Q: What does MACE-MPA-0 (machine-learned potential) give for Cu₂Ni₂Zn₄SiGe [P2/m]?
A: The polycrystalline transverse sound velocity is 2.539 km/s and the θ_D from the mean sound velocity is 349.6 K.